DFT results

According to r2SCAN ΔSCF on r2SCAN+rVV10 geometries, a surface Al atom (bonded to 9 Al, and to Al of the adsorbate; 0.1 Å above the adsorbate-free surface's top heavy atom) beside the adsorbed product of the step AlMe3 → AlMe2* + Me* on clean (111) surface of aluminum (coverage 0.91 per nm²) (remark: its lab check passed, but had no case like this; the product may have lower forms) has an Al 2p3/2 core-level binding energy relative to EF (calibrated against one experimental peak) of 72.45 eV, an Al 2p3/2 relative binding energy (substrate line set to zero) of -0.20 eV, an Al 2p3/2 XPS shift due to initial-state effects, measured from the substrate's own peak of -0.18 eV and a ΔBE_final(Al 2p3/2) vs. substrate peak of -0.02 eV.

At the r2SCAN ΔSCF on r2SCAN+rVV10 geometries level, a surface Al atom (bonded to 4 O; 3.0 Å below the adsorbate-free surface's top heavy atom) beside reacted Mo(NtBu)2(NMe2)2 (turned into C12H31MoN4 (with H from the slab, on O)) on am-Al2O3 with a surface OH concentration of 7.2 per nm² (coverage 0.45 per nm²) (remark: its lab check passed, but had no case like this; one small patch, and a learned potential made the glass; the surface is metastable, as it has a lower form; its calibration, in a metal, may not carry over; other products may be lower) shows an EB(Al 2p3/2) (adsorbate-free surface E_vac = 0, calibrated to one experimental line) of 79.34 eV.

At the PBEsol ΔSCF on r2SCAN+rVV10 geometries level, a surface Al atom (bonded to F and 3 N; 1.7 Å below the adsorbate-free surface's top heavy atom) beside intact adsorbed acetic acid on AlN(0001), with three F for every four top Al atoms (coverage 1.00 per nm²) (remark: its lab check passed, but had no case like this; the slab has an unscreened polarization field; the slab's own field lowers the top's lines by roughly 0.55 eV against the substrate's; its calibration, in a metal, may not carry over; a bond of the surface opens) shows an EB(Al 2p3/2) (adsorbate-free surface E_vac = 0, calibrated to one experimental line) of 79.57 eV.